Q: What does r2SCAN give for the (100) facet of tetragonal Cd2SiS4 (I-42m, #121)?
A: The γ_surf is 0.39 J/m².

Task: estimate the r2SCAN result for the (011) facet of β-mercuric chromate (NSP calculation).
Answer: γ_surf 0.29 J/m²

Task: estimate the r2SCAN result for the (11-23) facet of hexagonal Y2Pt3Cu (P6_3/mmc, #194).
Answer: γ_surf 1.60 J/m²

Task: estimate the r2SCAN+rVV10 result for the (110) facet of tetragonal ZrRhCu2 (I4/mmm, #139).
Answer: γ_surf 2.34 J/m²

Task: estimate the r2SCAN result for the (21-32) surface of CaCu3Al2 (P6/mmm).
Answer: γ_surf 1.32 J/m²

Task: estimate the r2SCAN+rVV10 result for the (201) facet of monoclinic BiIn3S6 (P2_1/m, #11) (remark: perhaps lowered by a distortion).
Answer: γ_surf 0.53 J/m²

Q: What does r2SCAN give for the (001) facet of triclinic Lu17Al6OsO36 (P1, #1) (remark: may be polar)?
A: The γ_surf is 1.55 J/m².

Task: estimate the r2SCAN result for the (100) facet of orthorhombic Ag2SiSe3 (Cmc2_1, #36).
Answer: γ_surf 0.12 J/m²